First-principles data

monoclinic ZrO2 in P2_1/c, no. 14, Zr-site Cr (CrZr), charge +1, spin 1/2, about C1 symmetry, nucleus: Zr with 7 O at 2.06 to 2.31 Å, 3.33 Å from the atom with the most spin by PBEsol on HSE06 geometries (remark: hardly checked against measurements for such a metal; the isotropic part lacks core polarization) -> Zr-91 spin-dipolar hyperfine constant A_dip (A∥ = A_iso + 2A_dip) -1.25 MHz